DFT results

Crystal  Symmetry  Theory  Magnitude of e²qQ/h at the S site [MHz]  Frequency of the uppermost S NQR line [MHz]
Y8NSe4S3  R-3m, #166  r2SCAN  1.80  0.957